Calculated properties

1. oxygen vacancy in amorphous InGaZnO₄, N = 168 atoms, sample 8, E_F − E_CBM = 0, with respect to ½O₂: r2SCAN meta-GGA (remark: a learned potential made the glass; not checked against measurements; corrected for the glass's own relaxation) E_f at the most stable site (q = +2) 2.05 eV